Computed values

Sn-substituted Ta(110) with 25% Sn in the first atomic layer by r2SCAN+rVV10 (remark: the added element's arrangement is assumed) → first moment of the d-projected DOS of top-layer Ta, relative to the Fermi level 1.08 eV